First-principles data

Q: What does LDA give for a strontium-for-yttrium substitution (site 1 of 2) in hexagonal GaO3Y (P6_3cm) (1 in 6)?
A: The net spin magnetisation per cell is 0.997 μB and the maximum site-projected spin moment is 0.229 μB.

Q: What does rVV10 give for P substituting for Se (3-fold site) in PbCdSe2 (R3m) (1 in 14) (remark: doubtful)?
A: The net spin magnetisation per cell is 0.033 μB and the maximum site-projected spin moment is 0.007 μB.

Q: What does r²SCAN+rVV10 give for a neutral Cd vacancy (next to 2 S and 2 Se) in Cd3Zn3S4Se2 (P1) (36-atom cell) (remark: doubtful: the moment doesn't fit the electron count, so bands are partly filled on this k-mesh)?
A: The net spin magnetisation per cell is 1.869 μB and the maximum site-projected spin moment is 0.365 μB.

Q: What does PBEsol give for Cd substituting for Na in Rb2NaAsF6 (Fm-3m) (1 in 4) (remark: doubtful)?
A: The net spin magnetisation per cell is 0.407 μB and the maximum site-projected spin moment is 0.076 μB.

Q: What does optPBE-vdW give for a tantalum-for-titanium substitution in karrooite (magnesium dititanate) (Cmcm) (1 in 12) (remark: doubtful: the moment doesn't fit the electron count, so bands are partly filled on this k-mesh)?
A: The net spin magnetisation per cell is 0.689 μB and the maximum site-projected spin moment is 0.097 μB.

Task: estimate the r2SCAN result for a neutral vacant gallium site (site 3 of 3) in BGa3N3P (P3m1) (32-atom cell) (remark: doubtful: the moment doesn't fit the electron count, so bands are partly filled on this k-mesh).
Answer: net spin magnetisation per cell 2 μB and maximum site-projected spin moment 0.507 μB

Task: estimate the HSE06 result for an antimony-for-nickel substitution in 2H-barium nickelate (1 in 12).
Answer: net spin magnetisation per cell 1 μB and maximum site-projected spin moment 0.426 μB

Q: What does r²SCAN+rVV10 give for S substituting for O (site 3 of 3) in LaFe3B4O12 (R32) (8.33% S) (remark: not the ground state)?
A: The net spin magnetisation per cell is 15 μB and the maximum site-projected spin moment is 4.068 μB.

Q: What does PBEsol+SOC give for Ni substituting for Al in delafossite AgAlO2 (R-3m) (14.3% Ni)?
A: The net spin magnetisation per cell is 1.002 μB, the maximum site-projected spin moment is 0.764 μB and the maximum on-site orbital magnetic moment (absolute value) is 0.042 μB.

Q: What does BEEF-vdW give for a tantalum-for-strontium substitution in strontium metasilicate (Pm-3m) (1 in 7) (remark: doubtful: the moment doesn't fit the electron count, so bands are partly filled on this k-mesh)?
A: The net spin magnetisation per cell is 1.86 μB and the maximum site-projected spin moment is 1.500 μB.

Q: What does r²SCAN+D4 give for a bismuth-for-tellurium substitution (site 1 of 3) in Cd7S3SeTe3 (Cm) (1 in 9) (remark: doubtful: the moment doesn't fit the electron count, so bands are partly filled on this k-mesh)?
A: The net spin magnetisation per cell is 0.750 μB and the maximum site-projected spin moment is 0.204 μB.

Task: estimate the N12-SX result for a phosphorus-for-oxygen substitution (site 2 of 2) in CaNi4O8 (R-3m) (3.12% P).
Answer: net spin magnetisation per cell 7 μB and maximum site-projected spin moment 1.669 μB

Q: What does PBEsol give for Al substituting for Nb (3-fold site) in Ba5Nb4O15 (P-3m1) (1 in 4)?
A: The net spin magnetisation per cell is 2 μB and the maximum site-projected spin moment is 0.561 μB.

Task: estimate the SCAN result for a ruthenium-for-aluminum substitution in rhombohedral perovskite lanthanum aluminum oxide (25% Ru).
Answer: net spin magnetisation per cell 1 μB and maximum site-projected spin moment 0.774 μB

Task: estimate the PBEsol result for a neutral vacant beryllium site (next to 3 S and 1 Se) in Be2S3Se2Zn3 (R3m) (40-atom cell) (remark: doubtful: the moment doesn't fit the electron count, so bands are partly filled on this k-mesh).
Answer: net spin magnetisation per cell 1.556 μB and maximum site-projected spin moment 0.230 μB

Q: What does BEEF-vdW give for S substituting for O (4-fold site) in BaCoSe2O8 (R-3) (1 in 24)?
A: The net spin magnetisation per cell is 9 μB and the maximum site-projected spin moment is 2.628 μB.

Q: What does r²SCAN+rVV10 give for a molybdenum-for-gallium substitution (site 1 of 2) in β-digallium triselenide (Cc) (1 in 12)?
A: The net spin magnetisation per cell is 1 μB and the maximum site-projected spin moment is 0.674 μB.

Task: estimate the PBEsol+D3(BJ) result for an arsenic-for-sulfur substitution (site 5 of 8) in ordered Hg0.25Zn0.75S (Pm) (1 in 16) (remark: doubtful).
Answer: net spin magnetisation per cell 0.332 μB and maximum site-projected spin moment 0.125 μB

Q: What does AM05 give for a tungsten-for-tantalum substitution in indium tantalate (C2/m) (1 in 6)?
A: The net spin magnetisation per cell is 1 μB and the maximum site-projected spin moment is 0.666 μB.

Q: What does PBEsol give for Ge substituting for Ga in MgGaAlO4 (C2/m) (1 in 6) (remark: doubtful: the cell isn't fully relaxed)?
A: The net spin magnetisation per cell is 0.778 μB and the maximum site-projected spin moment is 0.187 μB.

Q: What does PBEsol give for a silicon-for-nitrogen substitution (site 2 of 5) in ordered In0.6Ga0.4N (Cm) (1 in 15) (remark: doubtful: the moment doesn't fit the electron count, so bands are partly filled on this k-mesh)?
A: The net spin magnetisation per cell is 0.689 μB and the maximum site-projected spin moment is 0.119 μB.

Task: estimate the r2SCAN result for an iron-for-nickel substitution (site 1 of 2) in Cl2Ni3O10Se4 (C2/m) (11.1% Fe) (remark: not the ground state).
Answer: net spin magnetisation per cell 20 μB and maximum site-projected spin moment 3.571 μB

Task: estimate the LDA result for an arsenic-for-sulfur substitution in Ag2MgS4Ti (I-4) (1 in 16).
Answer: net spin magnetisation per cell 0.931 μB and maximum site-projected spin moment 0.189 μB

Task: estimate the PBEsol result for Ca substituting for La (19-fold site) in La2Ti2SiO9 (C2/m) (1 in 4).
Answer: net spin magnetisation per cell 1 μB and maximum site-projected spin moment 0.384 μB